Calculations on PtNi₂ (100) (C2/m) (3.9 Å thin film) with PBEsol+DMFT yield a largest paramagnetic-state d-shell local moment at long times of 0.830 Bohr magnetons, a largest instantaneous d-electron local moment of 1.070 Bohr magnetons and a quasiparticle mass renormalisation of 2.743.